Relaxed structures from a DFT study of interstitial Li at the C core of the basal 30° Shockley partial in SiC (P63mc)

They can include metastable forms and reference structures, such as a clean host or a free molecule. Learned potentials proposed many of the starting structures, and made any amorphous part.

The defect in the dipole's cell (C448LiSi448, charge -1), relaxed in r2SCAN:
897
Lattice="19.1785 -20.1684 -0.681 18.2296 20.1684 0.7312 0 0 12.3107" pbc="T T T"
Si 20.82 -2.199 0.134
C 15.411 -0.331 0.07
C 17.263 -17.956 0.194
Si 20.828 -17.331 0.198
C 20.899 -5.353 0.242
Si 19.107 -4.728 0.229
C 19.057 -2.834 0.159
C 24.433 -2.8 0.185
Si 15.503 -2.219 0.181
Si 26.208 -2.137 0.197
C 15.548 -15.434 0.286
C 20.881 -15.44 0.251
Si 19.11 -14.808 0.261
C 19.138 -12.912 0.292
C 24.5 -12.927 0.315
Si 15.583 -12.288 0.325
Si 20.923 -12.289 0.293
C 15.592 -10.405 0.325
C 20.931 -10.397 0.303
Si 17.369 -9.772 0.302
Si 22.713 -9.763 0.325
C 17.364 -7.88 0.283
C 22.706 -7.861 0.318
Si 15.584 -7.262 0.296
Si 20.919 -7.244 0.284
C 15.568 -5.379 0.267
Si 13.787 -4.762 0.302
Si 24.473 -4.696 0.278
C 13.758 -2.871 0.253
Si 10.23 -2.432 0.254
C 13.803 -12.904 0.365
C 10.256 -10.391 0.428
C 26.287 -10.404 0.385
Si 12.036 -9.775 0.375
C 12.033 -7.896 0.354
Si 10.25 -7.291 0.414
Si 26.284 -7.212 0.393
C 10.246 -5.423 0.412
C 26.28 -5.299 0.359
Si 28.07 -9.77 0.452
C 28.066 -7.856 0.478
Si 8.468 -4.799 0.495
Si 29.894 -4.699 0.544
C 8.466 -2.925 0.53
C 31.671 -5.351 0.597
C 29.938 -2.802 0.604
Si 8.623 0.241 0.622
C 3.208 -2.846 0.667
Si 4.986 -2.219 0.653
Si 31.751 -2.192 0.691
C 5.037 -0.326 0.746
C 31.877 -0.297 0.837
Si 3.304 0.314 0.777
Si 35.415 0.322 0.841
Si 30.14 0.345 0.911
C 3.413 2.205 0.877
Si 7.044 2.783 0.945
C 8.844 2.11 0.993
C 30.2 2.243 1.026
Si 33.735 2.846 0.962
C 7.087 4.684 0.999
Si 5.301 5.336 0.967
Si 7.111 7.857 1.042
Si 28.479 2.973 1.142
Si 10.697 5.293 1.123
Si 32.015 5.375 1.07
C 10.689 7.211 1.125
C 28.489 4.828 1.163
Si 26.708 5.422 1.241
C 26.707 7.298 1.232
Si 12.471 7.85 1.206
Si 28.486 7.906 1.173
C 12.463 9.753 1.216
Si 24.925 10.401 1.228
C 24.927 12.28 1.225
Si 12.471 12.922 1.249
C 24.999 2.253 1.315
Si 12.535 2.793 1.349
C 12.501 4.689 1.252
C 23.182 4.754 1.322
Si 16.075 5.347 1.327
Si 21.403 5.373 1.343
C 16.051 7.246 1.284
C 21.383 7.265 1.31
Si 17.826 7.876 1.304
Si 23.152 7.898 1.285
C 17.817 9.765 1.293
C 23.148 9.777 1.267
Si 14.247 10.389 1.262
Si 19.595 10.399 1.293
C 14.252 12.291 1.283
C 19.601 12.292 1.301
Si 17.826 12.915 1.31
Si 23.157 12.91 1.271
C 17.849 14.805 1.341
C 23.169 14.79 1.302
Si 16.079 15.438 1.34
Si 21.406 15.432 1.339
Si 25.074 0.353 1.437
C 14.351 2.191 1.414
C 19.708 2.216 1.427
Si 17.917 2.836 1.426
Si 23.224 2.866 1.372
C 17.865 4.726 1.358
C 16.127 17.334 1.402
Si 17.917 17.964 1.42
C 23.346 -0.297 1.527
Si 19.806 0.32 1.535
C 17.992 19.859 1.5
C 12.711 -0.339 1.648
C 18.057 -0.321 1.576
Si 14.471 0.297 1.577
C 19.924 -17.958 1.723
Si 18.162 -17.328 1.741
C 16.391 -2.843 1.731
C 21.733 -2.823 1.695
Si 18.148 -2.209 1.685
Si 23.502 -2.181 1.689
Li 10.738 -0.811 1.653
C 18.211 -15.439 1.795
Si 16.443 -14.805 1.825
Si 21.789 -14.814 1.799
C 21.816 -12.915 1.829
Si 18.25 -12.289 1.835
C 18.259 -10.401 1.84
Si 20.038 -9.767 1.839
C 14.696 -7.883 1.845
C 20.03 -7.871 1.824
Si 18.247 -7.251 1.816
C 18.225 -5.364 1.779
C 23.583 -5.334 1.819
Si 16.439 -4.736 1.791
Si 21.783 -4.718 1.775
C 27.206 -2.721 1.816
Si 12.856 -2.248 1.781
C 16.468 -12.912 1.855
Si 12.922 -12.273 1.914
Si 23.606 -12.296 1.852
C 12.927 -10.397 1.907
C 23.609 -10.396 1.87
Si 14.702 -9.771 1.866
Si 25.393 -9.761 1.915
C 25.387 -7.848 1.921
Si 12.916 -7.266 1.88
Si 23.597 -7.231 1.861
C 12.902 -5.386 1.86
Si 11.124 -4.767 1.928
Si 27.19 -4.655 1.904
C 11.09 -2.873 1.89
Si 9.364 -9.769 1.977
C 9.363 -7.893 1.965
Si 7.588 -7.272 2.025
Si 28.965 -7.225 2.034
C 7.594 -5.4 2.05
C 28.974 -5.318 2.051
Si 5.834 -4.748 2.107
Si 7.645 -2.242 2.122
Si 29.05 -2.159 2.144
Si 32.579 -4.723 2.161
C 5.863 -2.861 2.163
C 32.628 -2.825 2.229
Si 2.346 -2.207 2.221
C 7.723 -0.358 2.195
Si 34.428 -2.201 2.268
C 2.412 -0.313 2.301
Si 0.662 0.319 2.321
Si 5.981 0.289 2.278
Si 27.635 0.551 2.348
C 34.515 -0.306 2.368
Si 32.758 0.33 2.403
C 6.11 2.179 2.448
Si 4.338 2.822 2.433
C 29.273 -0.293 2.455
C 32.841 2.22 2.497
C 4.388 4.716 2.49
Si 9.794 2.716 2.626
Si 31.09 2.862 2.567
C 9.793 4.645 2.626
C 31.122 4.751 2.615
Si 8.002 5.303 2.563
C 8.007 7.22 2.586
C 27.619 2.37 2.705
Si 29.368 5.42 2.694
C 29.375 7.296 2.704
Si 9.792 7.846 2.655
C 9.786 9.755 2.68
Si 11.568 10.39 2.746
Si 25.851 2.919 2.825
C 25.827 4.792 2.798
Si 13.392 5.328 2.801
Si 24.053 5.399 2.845
C 13.374 7.232 2.761
C 24.043 7.283 2.821
Si 15.152 7.865 2.811
Si 20.492 7.885 2.846
Si 25.817 7.906 2.777
C 15.143 9.759 2.807
C 20.485 9.771 2.83
C 25.815 9.779 2.759
Si 16.924 10.394 2.83
Si 22.261 10.405 2.811
C 11.568 12.3 2.773
C 16.93 12.291 2.843
C 22.266 12.292 2.813
Si 15.151 12.915 2.832
Si 20.494 12.916 2.841
C 11.642 2.178 2.894
C 22.358 2.23 2.929
C 15.19 4.713 2.867
C 20.527 4.737 2.893
Si 18.744 5.361 2.889
C 18.72 7.256 2.85
C 15.175 14.807 2.863
C 20.514 14.802 2.873
Si 18.747 15.437 2.89
C 18.79 17.33 2.949
C 26.056 -0.247 2.99
Si 22.447 0.336 3.045
C 17.038 2.206 2.975
Si 15.236 2.821 2.951
Si 20.577 2.848 2.952
C 15.387 -0.329 3.139
C 20.703 -0.311 3.091
Si 17.14 0.31 3.092
C 19.052 -2.834 3.236
Si 20.815 -2.199 3.211
C 17.264 -17.956 3.27
Si 20.833 -17.334 3.274
C 20.883 -15.442 3.328
Si 19.111 -14.809 3.338
C 15.559 -5.372 3.344
C 20.897 -5.353 3.32
Si 19.104 -4.728 3.306
C 13.729 -2.856 3.334
C 24.45 -2.787 3.261
Si 15.482 -2.216 3.259
Si 26.236 -2.118 3.28
Si 11.837 0.311 3.273
C 15.549 -15.434 3.363
C 13.804 -12.903 3.442
C 19.138 -12.913 3.369
C 24.498 -12.924 3.393
Si 15.583 -12.286 3.402
Si 20.924 -12.29 3.37
C 15.591 -10.402 3.4
C 20.931 -10.398 3.38
Si 17.367 -9.77 3.379
Si 22.713 -9.764 3.402
C 12.032 -7.886 3.432
C 17.36 -7.877 3.36
C 22.705 -7.862 3.395
Si 15.579 -7.256 3.375
Si 20.918 -7.244 3.362
C 26.283 -5.3 3.435
Si 13.775 -4.747 3.384
Si 24.479 -4.69 3.355
C 10.247 -0.464 3.446
C 10.256 -10.387 3.505
C 26.287 -10.404 3.463
Si 12.035 -9.768 3.452
Si 28.07 -9.77 3.529
Si 10.254 -7.267 3.488
Si 26.285 -7.212 3.469
C 10.253 -5.392 3.491
Si 10.227 -2.263 3.546
C 28.066 -7.856 3.555
Si 8.479 -4.768 3.584
Si 29.892 -4.701 3.626
C 8.476 -2.898 3.64
C 31.67 -5.351 3.676
C 3.22 -2.842 3.742
C 29.934 -2.803 3.694
Si 5.005 -2.216 3.728
Si 31.746 -2.187 3.775
C 5.076 -0.324 3.811
Si 8.662 0.248 3.8
Si 3.328 0.312 3.846
C 31.856 -0.293 3.934
Si 35.418 0.321 3.917
Si 30.1 0.353 4.006
C 3.421 2.203 3.952
Si 7.045 2.79 4.025
Si 33.736 2.846 4.039
Si 5.301 5.339 4.045
C 8.823 2.135 4.087
C 30.202 2.241 4.11
C 7.082 4.691 4.077
Si 32.016 5.376 4.147
Si 7.111 7.857 4.12
Si 28.473 2.929 4.229
C 28.484 4.804 4.245
Si 10.696 5.292 4.203
C 10.688 7.212 4.202
C 12.504 4.7 4.337
Si 26.711 5.417 4.319
C 26.709 7.296 4.309
Si 12.471 7.85 4.285
Si 28.486 7.91 4.25
C 12.463 9.753 4.294
C 23.149 9.778 4.344
Si 14.247 10.389 4.34
Si 24.926 10.404 4.306
C 24.928 12.284 4.302
Si 12.471 12.922 4.327
Si 23.159 12.914 4.348
C 24.999 2.262 4.389
Si 12.535 2.807 4.439
Si 23.224 2.867 4.446
C 17.865 4.726 4.436
C 23.182 4.755 4.399
Si 16.074 5.347 4.406
Si 21.404 5.374 4.419
C 16.051 7.246 4.362
C 21.384 7.266 4.387
Si 17.826 7.876 4.382
Si 23.153 7.899 4.362
C 17.817 9.765 4.371
Si 19.595 10.4 4.371
C 14.251 12.291 4.36
C 19.601 12.293 4.379
Si 17.826 12.915 4.387
C 17.85 14.805 4.419
C 23.174 14.795 4.379
Si 16.079 15.438 4.418
Si 21.411 15.435 4.416
Si 25.113 0.37 4.497
C 14.357 2.196 4.499
C 19.706 2.216 4.505
Si 17.916 2.835 4.504
C 16.129 17.333 4.479
Si 17.919 17.964 4.497
C 18.048 -0.32 4.65
C 23.365 -0.288 4.586
Si 19.799 0.32 4.611
C 17.995 19.859 4.578
Si 14.499 0.299 4.682
C 19.927 -17.959 4.8
Si 18.164 -17.33 4.818
C 16.384 -2.842 4.805
C 21.736 -2.82 4.768
Si 18.143 -2.208 4.76
Si 23.506 -2.174 4.76
C 12.786 -0.344 4.781
C 18.212 -15.439 4.872
Si 16.444 -14.805 4.902
Si 21.788 -14.813 4.877
C 16.468 -12.912 4.932
C 21.815 -12.914 4.907
Si 18.25 -12.289 4.912
Si 23.604 -12.294 4.93
C 18.258 -10.401 4.917
C 23.608 -10.395 4.947
Si 14.703 -9.771 4.944
Si 20.037 -9.767 4.916
C 14.698 -7.885 4.923
C 20.029 -7.871 4.902
Si 18.245 -7.251 4.893
Si 23.598 -7.231 4.937
C 12.909 -5.394 4.942
C 18.223 -5.363 4.856
C 23.583 -5.335 4.893
Si 16.435 -4.735 4.868
Si 21.785 -4.716 4.85
C 27.197 -2.731 4.897
Si 12.839 -2.228 4.888
Si 12.922 -12.272 4.99
C 12.927 -10.395 4.982
Si 25.393 -9.761 4.992
C 9.365 -7.885 5.038
C 25.388 -7.847 4.998
Si 12.919 -7.267 4.959
Si 11.134 -4.769 5.026
Si 27.188 -4.658 4.982
C 11.116 -2.911 5.045
Si 9.365 -9.764 5.052
Si 7.59 -7.266 5.102
Si 28.964 -7.227 5.113
C 7.596 -5.395 5.128
C 28.972 -5.322 5.13
Si 5.837 -4.743 5.187
Si 32.581 -4.724 5.237
C 5.859 -2.858 5.249
Si 7.637 -2.227 5.216
Si 29.021 -2.148 5.223
C 32.633 -2.828 5.304
Si 2.352 -2.207 5.296
Si 34.43 -2.201 5.344
C 7.7 -0.345 5.316
C 2.427 -0.312 5.375
C 34.522 -0.306 5.442
Si 0.669 0.318 5.396
Si 5.982 0.296 5.371
C 29.16 -0.262 5.516
Si 32.77 0.331 5.472
C 6.103 2.188 5.528
Si 4.337 2.825 5.511
C 32.845 2.221 5.574
Si 31.094 2.864 5.641
C 4.385 4.719 5.568
Si 8 5.306 5.64
Si 9.784 2.72 5.7
C 9.791 4.649 5.707
C 31.124 4.752 5.691
C 8.005 7.222 5.665
Si 9.791 7.846 5.732
C 27.59 2.373 5.778
Si 29.37 5.422 5.763
C 13.374 7.233 5.842
C 29.376 7.298 5.777
C 9.786 9.755 5.758
C 25.816 9.781 5.836
Si 11.568 10.391 5.824
Si 25.837 2.93 5.899
C 15.191 4.715 5.949
C 25.821 4.799 5.877
Si 13.392 5.328 5.884
Si 24.05 5.402 5.922
C 18.721 7.256 5.927
C 24.042 7.286 5.898
Si 15.152 7.865 5.889
Si 20.493 7.886 5.924
Si 25.817 7.908 5.854
C 15.143 9.759 5.885
C 20.485 9.771 5.908
Si 16.924 10.394 5.907
Si 22.261 10.405 5.888
C 11.568 12.3 5.851
C 16.93 12.291 5.921
C 22.267 12.293 5.89
Si 15.151 12.914 5.909
Si 20.495 12.917 5.918
C 15.176 14.807 5.941
C 20.516 14.803 5.949
C 25.948 -0.285 6.046
C 11.624 2.156 5.959
C 22.362 2.231 6.006
Si 15.237 2.821 6.032
Si 20.58 2.848 6.028
C 20.529 4.737 5.97
Si 18.745 5.361 5.966
Si 18.749 15.438 5.967
C 18.794 17.332 6.025
Si 22.459 0.336 6.112
Si 27.589 0.555 6.141
C 17.042 2.207 6.056
C 15.412 -0.331 6.232
C 20.712 -0.311 6.162
Si 17.152 0.311 6.179
C 17.264 -17.957 6.348
C 19.056 -2.834 6.309
C 24.433 -2.8 6.34
Si 15.489 -2.218 6.341
Si 20.819 -2.199 6.286
Si 11.79 0.255 6.292
Si 20.832 -17.333 6.352
C 15.549 -15.434 6.441
C 20.883 -15.441 6.406
Si 19.111 -14.809 6.416
C 19.138 -12.913 6.446
Si 20.924 -12.289 6.447
C 17.362 -7.879 6.438
Si 20.918 -7.244 6.438
C 15.563 -5.376 6.423
C 20.898 -5.353 6.396
Si 19.106 -4.728 6.382
Si 24.473 -4.696 6.433
C 13.743 -2.864 6.419
Si 26.208 -2.137 6.352
C 13.804 -12.903 6.518
C 24.496 -12.922 6.471
Si 15.583 -12.287 6.479
C 15.591 -10.403 6.477
C 20.931 -10.397 6.458
C 26.286 -10.403 6.541
Si 12.035 -9.771 6.529
Si 17.368 -9.771 6.456
Si 22.713 -9.763 6.479
C 12.032 -7.891 6.509
C 22.706 -7.861 6.473
Si 15.581 -7.259 6.452
Si 26.284 -7.212 6.548
C 26.28 -5.299 6.514
Si 13.78 -4.75 6.462
C 10.256 -10.39 6.58
Si 28.07 -9.77 6.607
C 28.066 -7.856 6.633
Si 10.253 -7.273 6.568
C 10.252 -5.404 6.578
Si 10.24 -2.248 6.631
Si 8.482 -4.768 6.662
Si 29.894 -4.699 6.699
C 8.481 -2.9 6.724
C 31.671 -5.351 6.753
C 3.217 -2.842 6.822
C 29.938 -2.801 6.759
Si 5.001 -2.215 6.807
Si 31.751 -2.192 6.846
C 10.249 -0.466 6.766
C 5.076 -0.323 6.9
Si 3.328 0.313 6.929
Si 8.655 0.255 6.894
C 31.876 -0.297 6.993
Si 35.416 0.321 6.994
C 3.419 2.204 7.03
Si 30.14 0.344 7.066
Si 7.038 2.796 7.101
Si 33.736 2.846 7.117
Si 5.298 5.341 7.123
C 8.81 2.145 7.168
C 30.2 2.243 7.181
C 7.077 4.696 7.156
Si 32.015 5.375 7.224
Si 7.11 7.859 7.197
Si 28.478 2.973 7.297
C 28.489 4.828 7.318
Si 10.694 5.289 7.279
C 10.689 7.211 7.281
Si 28.486 7.907 7.327
C 12.499 4.681 7.414
Si 26.709 5.422 7.395
C 16.053 7.247 7.439
C 26.707 7.298 7.387
Si 12.47 7.851 7.363
Si 23.153 7.899 7.439
C 12.463 9.754 7.372
C 17.817 9.766 7.448
C 23.149 9.777 7.421
Si 14.247 10.389 7.418
Si 19.595 10.4 7.448
Si 24.926 10.403 7.382
C 14.251 12.291 7.438
C 24.927 12.283 7.377
Si 12.471 12.922 7.404
Si 23.158 12.914 7.425
C 24.999 2.253 7.47
Si 12.52 2.774 7.503
Si 23.224 2.866 7.526
C 17.868 4.727 7.513
C 23.182 4.754 7.477
Si 16.077 5.349 7.483
Si 21.404 5.374 7.497
C 21.384 7.266 7.465
Si 17.827 7.876 7.46
C 19.601 12.293 7.456
Si 17.826 12.916 7.464
C 17.849 14.805 7.496
C 23.173 14.795 7.456
Si 16.079 15.438 7.495
Si 21.41 15.435 7.493
Si 25.074 0.353 7.592
C 14.351 2.186 7.577
C 19.712 2.217 7.582
Si 17.921 2.837 7.581
C 16.128 17.334 7.556
Si 17.918 17.964 7.574
C 18.07 -0.321 7.725
C 23.345 -0.297 7.68
Si 19.813 0.321 7.687
C 17.995 19.86 7.652
C 21.733 -2.823 7.848
Si 18.154 -2.209 7.836
Si 23.502 -2.181 7.843
Si 14.496 0.288 7.76
C 19.925 -17.958 7.877
Si 18.163 -17.328 7.895
C 18.211 -15.439 7.949
C 18.229 -5.366 7.933
Si 16.444 -4.739 7.943
Si 21.783 -4.718 7.929
C 16.401 -2.848 7.879
C 12.77 -0.366 7.855
Si 16.443 -14.805 7.979
Si 21.787 -14.813 7.955
C 16.468 -12.913 8.009
C 21.814 -12.913 7.985
Si 18.25 -12.29 7.989
Si 23.604 -12.293 8.007
C 18.259 -10.402 7.994
C 23.608 -10.395 8.025
Si 14.704 -9.774 8.021
Si 20.038 -9.768 7.993
C 14.701 -7.889 8.001
C 20.031 -7.872 7.979
Si 12.92 -7.274 8.036
Si 18.248 -7.253 7.97
Si 23.597 -7.231 8.016
C 12.912 -5.402 8.02
C 23.582 -5.334 7.974
C 27.206 -2.721 7.971
Si 12.851 -2.241 7.964
Si 12.922 -12.275 8.068
C 12.927 -10.399 8.059
Si 9.363 -9.774 8.127
Si 25.393 -9.761 8.07
C 9.36 -7.901 8.111
C 25.387 -7.848 8.076
Si 11.134 -4.784 8.108
Si 27.19 -4.655 8.059
C 11.116 -2.914 8.141
Si 7.588 -7.274 8.176
Si 28.964 -7.225 8.19
C 7.592 -5.403 8.202
C 28.974 -5.318 8.207
Si 5.834 -4.747 8.264
Si 32.579 -4.723 8.316
C 5.858 -2.858 8.329
Si 7.64 -2.241 8.288
Si 29.05 -2.16 8.3
C 32.629 -2.825 8.384
Si 2.344 -2.207 8.372
Si 34.428 -2.201 8.422
C 7.718 -0.353 8.418
C 2.414 -0.312 8.448
C 34.515 -0.306 8.521
Si 0.663 0.319 8.471
Si 5.978 0.294 8.461
Si 27.634 0.551 8.503
C 29.272 -0.293 8.61
Si 32.758 0.33 8.558
C 6.102 2.185 8.608
Si 4.332 2.825 8.59
C 4.385 4.719 8.646
C 32.841 2.22 8.651
Si 31.09 2.862 8.722
Si 7.997 5.308 8.717
C 8.005 7.223 8.742
Si 9.769 2.72 8.77
C 9.788 4.647 8.786
C 31.123 4.75 8.77
Si 29.368 5.42 8.849
Si 9.791 7.846 8.809
C 9.786 9.755 8.836
C 27.619 2.369 8.86
C 13.375 7.231 8.916
C 29.375 7.296 8.858
Si 25.816 7.905 8.932
C 25.813 9.777 8.913
Si 11.568 10.391 8.902
C 11.568 12.3 8.928
C 11.601 2.126 9.038
Si 25.851 2.919 8.98
C 15.194 4.714 9.022
C 20.529 4.737 9.048
C 25.826 4.792 8.953
Si 13.394 5.325 8.952
Si 18.746 5.361 9.044
Si 24.053 5.398 9
C 18.721 7.256 9.005
C 24.042 7.282 8.976
Si 15.153 7.865 8.966
Si 20.493 7.885 9.001
C 15.143 9.759 8.962
C 20.485 9.771 8.985
Si 16.924 10.394 8.985
Si 22.261 10.404 8.965
C 16.93 12.291 8.998
C 22.266 12.292 8.966
Si 15.151 12.915 8.987
Si 20.494 12.916 8.995
C 15.175 14.808 9.018
C 20.513 14.802 9.026
Si 18.747 15.437 9.044
C 26.055 -0.247 9.145
C 17.048 2.207 9.13
C 22.36 2.231 9.085
Si 15.243 2.821 9.1
Si 20.58 2.848 9.107
C 18.789 17.33 9.102
C 20.706 -0.311 9.246
Si 17.172 0.311 9.247
Si 22.45 0.336 9.2
C 15.445 -0.337 9.291
C 17.264 -17.956 9.425
Si 20.828 -17.331 9.43
C 19.057 -2.835 9.39
C 24.449 -2.787 9.416
Si 15.509 -2.224 9.411
Si 20.818 -2.198 9.366
Si 26.236 -2.118 9.436
Si 11.764 0.225 9.366
C 15.549 -15.434 9.518
C 20.881 -15.44 9.484
Si 19.109 -14.808 9.494
C 19.137 -12.912 9.524
C 24.497 -12.923 9.549
Si 20.923 -12.289 9.525
C 20.931 -10.398 9.536
Si 17.37 -9.773 9.534
C 17.366 -7.882 9.515
Si 15.587 -7.265 9.529
Si 20.919 -7.245 9.517
C 15.574 -5.383 9.499
C 20.898 -5.354 9.475
Si 13.794 -4.767 9.533
Si 19.107 -4.729 9.461
Si 24.479 -4.69 9.51
C 13.771 -2.882 9.484
C 13.804 -12.904 9.596
Si 15.584 -12.289 9.556
C 15.593 -10.407 9.554
C 26.286 -10.403 9.619
Si 12.036 -9.778 9.606
Si 22.713 -9.764 9.558
C 12.034 -7.901 9.586
C 22.706 -7.862 9.551
Si 10.249 -7.3 9.639
Si 26.285 -7.212 9.625
C 10.243 -5.442 9.644
C 26.282 -5.299 9.59
C 10.255 -10.392 9.659
Si 28.07 -9.77 9.684
C 28.066 -7.856 9.71
Si 8.476 -4.794 9.737
Si 10.237 -2.33 9.718
C 31.67 -5.351 9.831
Si 29.892 -4.7 9.782
C 8.472 -2.921 9.801
C 29.934 -2.803 9.849
C 3.206 -2.845 9.897
Si 4.983 -2.218 9.88
Si 31.746 -2.187 9.93
C 5.043 -0.324 9.969
Si 3.306 0.314 10.001
Si 8.575 0.251 10.006
C 31.857 -0.293 10.089
Si 35.417 0.322 10.071
C 3.413 2.206 10.109
Si 30.1 0.353 10.161
C 8.806 2.133 10.245
Si 7.028 2.798 10.181
Si 33.736 2.847 10.194
C 7.078 4.695 10.234
Si 5.296 5.342 10.2
C 10.211 -0.524 10.311
C 30.203 2.241 10.265
Si 32.016 5.375 10.302
Si 7.11 7.858 10.275
Si 28.473 2.929 10.384
C 28.484 4.803 10.4
Si 10.697 5.292 10.352
C 10.69 7.211 10.357
Si 12.472 7.85 10.438
Si 28.485 7.907 10.405
C 12.463 9.753 10.449
C 24.999 2.262 10.545
C 12.502 4.685 10.48
Si 26.71 5.416 10.474
C 16.052 7.246 10.517
C 21.383 7.265 10.542
C 26.707 7.294 10.464
Si 17.827 7.876 10.537
Si 23.152 7.898 10.517
C 17.817 9.765 10.526
C 23.148 9.776 10.498
Si 14.247 10.389 10.495
Si 19.595 10.399 10.526
Si 24.925 10.4 10.459
C 14.251 12.291 10.516
C 19.601 12.292 10.533
C 24.926 12.279 10.454
Si 12.471 12.922 10.482
Si 17.826 12.915 10.542
Si 23.156 12.91 10.501
C 23.168 14.79 10.531
C 14.361 2.188 10.643
Si 12.535 2.787 10.56
Si 23.225 2.867 10.602
C 17.867 4.726 10.591
C 23.182 4.754 10.554
Si 16.076 5.348 10.559
Si 21.404 5.374 10.575
C 17.849 14.804 10.574
Si 16.079 15.438 10.573
Si 21.405 15.432 10.57
C 16.128 17.333 10.633
C 23.365 -0.288 10.742
Si 25.114 0.37 10.653
C 19.71 2.216 10.661
Si 17.92 2.836 10.659
Si 17.917 17.964 10.651
C 17.994 19.86 10.729
C 18.062 -0.32 10.811
Si 14.546 0.291 10.796
Si 19.808 0.321 10.77
C 21.736 -2.82 10.924
Si 18.154 -2.209 10.917
Si 23.506 -2.174 10.916
C 12.853 -0.377 10.852
C 19.923 -17.958 10.956
Si 18.161 -17.328 10.974
C 18.21 -15.438 11.028
Si 21.786 -14.811 11.033
Si 18.248 -7.253 11.049
C 18.229 -5.366 11.012
C 23.583 -5.335 11.049
Si 16.444 -4.74 11.023
Si 21.785 -4.716 11.006
C 16.401 -2.847 10.962
Si 12.884 -2.269 11.013
Si 16.443 -14.805 11.058
C 16.468 -12.912 11.088
C 21.814 -12.913 11.063
Si 12.923 -12.275 11.146
Si 18.249 -12.29 11.068
Si 23.605 -12.295 11.086
C 12.928 -10.399 11.139
C 18.259 -10.402 11.073
C 23.609 -10.396 11.104
Si 14.708 -9.78 11.099
Si 20.038 -9.768 11.072
Si 25.393 -9.761 11.148
C 14.709 -7.899 11.078
C 20.031 -7.872 11.058
Si 12.933 -7.295 11.112
Si 23.598 -7.231 11.093
C 12.935 -5.432 11.093
Si 27.188 -4.658 11.137
C 11.181 -3.041 11.13
C 27.197 -2.731 11.053
Si 9.363 -9.775 11.208
C 9.36 -7.901 11.195
C 25.388 -7.847 11.154
Si 11.159 -4.865 11.154
Si 7.585 -7.281 11.255
Si 28.964 -7.227 11.268
C 7.584 -5.412 11.278
C 28.972 -5.322 11.285
Si 5.823 -4.756 11.339
Si 32.581 -4.724 11.393
C 5.832 -2.87 11.399
Si 7.592 -2.254 11.351
Si 29.021 -2.148 11.379
C 32.634 -2.828 11.459
Si 2.343 -2.207 11.452
Si 34.431 -2.201 11.499
C 7.603 -0.362 11.467
C 2.41 -0.312 11.53
Si 5.912 0.3 11.533
C 34.523 -0.306 11.597
Si 0.659 0.319 11.552
Si 32.771 0.331 11.627
C 29.16 -0.262 11.671
C 6.092 2.187 11.686
C 32.845 2.221 11.729
Si 4.326 2.83 11.669
C 4.383 4.721 11.724
Si 9.79 2.731 11.84
Si 31.094 2.864 11.796
C 31.124 4.752 11.847
Si 8.001 5.306 11.794
C 8.007 7.221 11.82
C 27.59 2.373 11.934
C 9.795 4.649 11.86
Si 29.37 5.422 11.919
C 29.375 7.297 11.933
Si 9.792 7.846 11.887
C 9.786 9.755 11.913
C 25.821 4.798 12.033
Si 13.392 5.324 12.03
C 13.374 7.229 11.993
Si 15.152 7.864 12.043
Si 25.815 7.904 12.009
C 15.142 9.759 12.04
C 25.813 9.777 11.991
Si 11.568 10.391 11.979
Si 22.261 10.404 12.043
C 11.568 12.3 12.006
C 22.266 12.291 12.045
C 10.252 -0.552 12.054
C 11.641 2.158 12.097
Si 25.837 2.93 12.055
C 15.191 4.713 12.1
C 20.529 4.737 12.126
Si 18.745 5.361 12.122
Si 24.05 5.401 12.078
C 18.721 7.256 12.083
C 24.04 7.284 12.054
Si 20.493 7.885 12.079
C 20.485 9.771 12.063
Si 16.924 10.394 12.062
C 16.93 12.291 12.076
Si 15.151 12.914 12.064
Si 20.494 12.916 12.073
C 15.177 14.807 12.096
C 20.513 14.802 12.105
Si 18.746 15.437 12.123
C 25.948 -0.285 12.202
C 17.041 2.206 12.208
C 22.362 2.231 12.163
Si 15.239 2.821 12.178
Si 20.58 2.848 12.185
C 18.788 17.33 12.181
C 20.713 -0.311 12.323
Si 11.906 0.285 12.274
Si 17.154 0.311 12.333
Si 22.46 0.336 12.27
Si 27.589 0.555 12.297
